First-principles data

compound	symmetry	case	functional	remark	result
SrPtSb-type PtBaAs	-	-	DFT (r2SCAN)	-	net spin moment 0.00 μB per atom
orthorhombic Sn2InS4	Cmmm, #65	-	DFT (r2SCAN)	-	K_0 53 GPa
monoclinic Sc3KO5(401)	C2/m, #12	-	r2SCAN+rVV10	-	surface formation energy 0.87 J m-2
HfAuAl	F-43m	-	an optimally tuned hybrid with spin-orbit coupling	-	calculated energy gap 0.79 eV
tetragonal BiWTi	P4/nmm, #129	-	DFT (r2SCAN)	the magnetic order is undecided	net spin moment 0.11 μB per atom
Zr2CO	P63/mmc	(0001) surface	DFT (r2SCAN)	-	work function 4.24 eV
MgCuGa2	Cmcm	(112) surface, slab: large	RPBE	relaxed again to a volume 8% larger than its try's	adsorption energy of atomic carbon at the GGA-RPBE level 3.15 eV; ΔE_CO* (RPBE) -0.59 eV; RPBE adsorption energy of C relative to that of CO 3.75 eV
cubic InNi4Lu(100)	F-43m, #216	-	DFT (r2SCAN)	on (100), N next to Lu, H to Lu and Ni	r2SCAN activation energy for dissociation of adsorbed NH3 0.74 eV; E_TS for NH3 dissociation in r2SCAN -0.4 eV
tetragonal Cu8Sm3KSi8	P4/mmm, #123	-	DFT (r2SCAN)	-	D_calc 6.23 g cm⁻³; energy above the convex hull of competing phases 53 meV/atom; electronic DOS g(E_F) 0.32 per eV per atom
monoclinic Ti2In2O7	C2/m, #12	-	DFT (r2SCAN)	-	K_0 142 GPa
InGeTe2	R-3m	(11-26) surface	r2SCAN+rVV10	-	surface formation energy 0.40 J m-2
monoclinic AlGaZnLi2S5	P2_1, #4	substitutional P impurity at the S site (PS)	the study of a defect (r2SCAN+rVV10, along one configuration coordinate)	-	Huang-Rhys factor of the defect 15.8; RT width of the acceptor PL band 0.43 eV
GaCrO3	R-3	-	hybrid DFT (HSE06)	-	net spin moment 0.00 μB per atom
monoclinic trivanadium heptaoxide (V3O7)	P2_1/c, #14	-	hybrid DFT (HSE06)	-	calculated energy gap 1.88 eV
Ca2ZnSn2O7	Cmc21	-	r2SCAN+rVV10	-	formation energy from the elements -2.33 eV/atom
triclinic (C16H17ONSe)(C16H17O2N)	P1, #1	-	evGW0 from r2SCAN	-	smallest direct gap from eigenvalue self-consistent GW0 5.02 eV
tetragonal Ga3NaGe(100)	P4/mmm, #123	-	DFT (r2SCAN)	-	surface formation energy 0.54 J m-2
rhombohedral Mn6Li5O16	R32, #155	neutral O vacancy (VO), O-rich conditions	DFT (r2SCAN)	-	E_form -0.25 eV
orthorhombic Al2NiSc	Cmcm, #63	-	DFT (r2SCAN)	-	shear modulus G 73 GPa; modulus of elasticity 180 GPa
tetragonal TlLiO2	I4_1/amd, #141	against: TiO2	G₀W₀@r2SCAN	-	one-shot GW band gap 1.33 eV
orthorhombic GdNaCs2HF5	Amm2, #38	-	DFT (r2SCAN)	-	D_calc 4.75 g cm⁻³; energy above the convex hull of competing phases 19 meV/atom; cohesive energy per atom 4.34 eV/atom
hexagonal IrP3O9	P-6c2, #188	H interstitial defect (H_i)	the study of a defect (r2SCAN+rVV10, against HSE06's band edges)	-	energy of formation of the defect with the Fermi energy at the gap centre, in the growth limit that favours it 1.72 eV
tetragonal Hg3Fe8Mn2	P-4m2, #115	-	DFT (r2SCAN)	-	weighted surface energy γ̄ (Wulff shape) 0.77 J m-2; area fraction of the dominant facet family in the Wulff shape 63 %; Wulff shape elongation 1
trigonal V3NdCa4O13	P-3, #147	-	r2SCAN+U	-	K_0 75 GPa